r²SCAN+rVV10 predicts that Cs5CuO2Se [P4/mmm] has a calculated bandgap energy of 0.90 eV.
HSE06 gives RbBiF6 [P6_3/mmc] a calculated bandgap energy of 5.63 eV.
GW (G0W0 from HSE06) predicts that Ag2PdBr6 [C2/m] (start: HSE06) has a calculated bandgap energy of 0.81 eV.
r²SCAN gives CaCo2Si2 [I4/mmm] a calculated bandgap energy of 0.00 eV.
r²SCAN+rVV10 predicts that Lu2CuSe3Br [P3m1] has a calculated bandgap energy of 0.64 eV.
r²SCAN gives CsCu3CdF12 [R-3m] a calculated bandgap energy of 0.81 eV.
HSEsol predicts that BiTh3Se4Br [Pm] has a calculated bandgap energy of 0.15 eV.
HSE06 predicts that Na2PbP4O12 [P4/nbm] has a calculated bandgap energy of 6.56 eV.